Calculated properties

half-Heusler ScPtSb (F-43m), at 300 K / r2SCAN / lattice heat conductivity: 12 W/m·K / kL (no isotope scattering): 12 W/m·K / phonon thermal conductivity for a grain size of 100 nm: 6.3 W/m·K / thermal diffusivity α (lattice only): 6.6 mm²/s / CV per unit volume: 1.84 MJ/(m³ K) / heat-capacity-weighted anharmonic linewidth (% of frequency): 0.64
MnHfSe4 (P2/m), T = 600 K / r2SCAN+rVV10 / κph ∥ a: 2.5 W/m·K / lattice contribution to the b-axis thermal conductivity: 4.2 W/m·K / κph ∥ c: 0.58 W/m·K
Li2SrGeS4 (I-42m), T = 300 K / r2SCAN / lattice heat conductivity: 3.3 W/m·K / kL (no isotope scattering): 3.4 W/m·K / phonon thermal conductivity for a grain size of 100 nm: 2.5 W/m·K / thermal diffusivity α (lattice only): 1.9 mm²/s / CV per unit volume: 1.74 MJ/(m³ K) / heat-capacity-weighted anharmonic linewidth (% of frequency): 2.1
Hf3Ge (P42/n), at 300 K / r2SCAN (remark: metallic, and in good metals electrons carry most of the heat; the lattice part leaves out scattering by electrons, so may be too high) / κph ∥ a: 2.1 W/m·K / lattice contribution to the b-axis thermal conductivity: 2.1 W/m·K / κph ∥ c: 3.0 W/m·K